Simulation summary

| Crystal | Space group | Case | Method | Remark | Result |
|---|---|---|---|---|---|
| GdY3Cu2O8 | Amm2 | - | DFT (PBEsol) | - | DOS within ~0.4 eV of EF 0.121 states/eV per atom; spin polarisation in the vicinity of the Fermi level 5.84 %; maximum local spin moment 6.838 μ_B |
| MgScIr4Ga2 | P4/mmm | neutral Mg vacancy (VMg), calculated in a cell of 32 atoms | DFT-LDA | - | DOS within ~0.4 eV of EF 0.345 states/eV per atom |
| Pt9LiAg2 | P-3m1 | - | vdW-DF3-opt1 | - | DOS within ~0.4 eV of EF 0.794 states/eV per atom; mixing enthalpy with respect to Pm-3m Pt3Ag and Pm-3m Pt3Li 13.03 meV/atom |
| Au4In3SnSb4 | Cm | Ag substituting for In (next to 4 Au, 3 Sb and 3 Sn), 1 in 9 | SOGGA11 | - | DOS within ~0.4 eV of EF 0.352 states/eV per atom |
| Ni4AuS8 | F-43m | substitutional In on the Au site (InAu), 1/4 substitution | DFT (PBEsol) | - | DOS within ~0.4 eV of EF 0.578 states/eV per atom |
| Ti2TaMoS8 | Imm2 | - | TM | - | DOS within ~0.4 eV of EF 0.426 states/eV per atom |
| TaSn2PtSe8 | Pm | - | v2-sregTM | - | DOS within ~0.4 eV of EF 0.233 states/eV per atom |
| ordered Sc2CuGa0.5Al0.5 | R-3m | substitutional Si on the Al site (SiAl), 1/4 substitution | BEEF-vdW | - | DOS within ~0.4 eV of EF 0.747 states/eV per atom |
| Mo3B2 | P4/mbm | substitutional Y on the Mo site (YMo) (6-fold site), 1/18 substitution | HSE06 hybrid DFT | - | DOS within ~0.4 eV of EF 0.369 states/eV per atom |
| CrPt6Cu | Fm-3m | neutral Cr-on-Cu antisite, 32-atom cell | r2SCAN meta-GGA | - | DOS within ~0.4 eV of EF 1.073 states/eV per atom; spin polarisation in the vicinity of the Fermi level 26.46 %; maximum local spin moment 3.215 μ_B |
| TiV4W | F-43m | substitutional Ta on the vanadium site (Ta_V), 1/16 substitution | r2SCAN meta-GGA | - | DOS within ~0.4 eV of EF 1.280 states/eV per atom |
| Mg3VRh4 | P4/mmm | neutral vanadium vacancy (Vac_V), calculated in a cell of 32 atoms | r2SCAN+D3(BJ)-ATM | - | DOS within ~0.4 eV of EF 0.520 states/eV per atom; net μ_spin per cell 0.000 μ_B; maximum local spin moment 0.000 μ_B |
| NbW3Al2N6 | P1 | neutral N vacancy (VN) (site 4 of 4), calculated in a cell of 36 atoms | HSE06 hybrid DFT | - | DOS within ~0.4 eV of EF 0.180 states/eV per atom |
| TaWMo2 | P4/mmm | neutral Mo vacancy (VMo), calculated in a cell of 32 atoms | DFT (PBEsol) | - | DOS within ~0.4 eV of EF 0.586 states/eV per atom |
| V3Ru | Fm-3m | neutral Ru vacancy (Vac_Ru), calculated in a cell of 32 atoms | HSE06 hybrid DFT | - | DOS within ~0.4 eV of EF 0.694 states/eV per atom |
| Sc2CrC2 | C2/m | substitutional Lu on the Sc site (LuSc) (4-fold site), 1/12 substitution | HSE06 hybrid DFT | - | DOS within ~0.4 eV of EF 0.394 states/eV per atom |
| PtIn5 | I4/mcm | neutral In vacancy (VIn) (9-fold site), calculated in a cell of 24 atoms | r2SCAN meta-GGA | doubtful | DOS within ~0.4 eV of EF 0.323 states/eV per atom |
| La2Au7Al3 | P2/m | substitutional Ga on the Al site (GaAl) (next to 2 Al and 6 Au), 1/6 substitution | vdW-DF-C09 | - | DOS within ~0.4 eV of EF 0.454 states/eV per atom |
| Hf4ZnGa | P4/mcc | substitutional Tl on the Ga site (TlGa), 1/4 substitution | HSE12 | - | DOS within ~0.4 eV of EF 0.637 states/eV per atom |
| LaIrSiN | P4/nmm | substitutional P on the N site (PN), 1/8 substitution | optB88-vdW | - | DOS within ~0.4 eV of EF 0.285 states/eV per atom |
| ordered Zr0.5Ti0.5N | P-3m1 | neutral Ti antisite on the Zr site (TiZr), calculated in a cell of 32 atoms | r2SCAN-L | - | DOS within ~0.4 eV of EF 0.373 states/eV per atom |
| TaW2Mo2Si10 | I4/mmm | Sn substituting for Si (next to 5 Si, 1 Ta and 4 W), 2.5% Sn | r2SCAN meta-GGA | - | DOS within ~0.4 eV of EF 0.164 states/eV per atom |
| VFeIrPt | Pmmm | substitutional Co on the Fe site (Co_Fe), 1/8 substitution | r2SCAN meta-GGA | doubtful | DOS within ~0.4 eV of EF 0.566 states/eV per atom; spin polarisation in the vicinity of the Fermi level -65.78 %; net μ_spin per cell 12.78 μ_B; maximum local spin moment 3.108 μ_B |
| Lu2Ir2O7 | Fd-3m | neutral O vacancy (VO) (next to 2 Ir), calculated in a cell of 44 atoms | DFT (PBEsol) | - | DOS within ~0.4 eV of EF 0.488 states/eV per atom |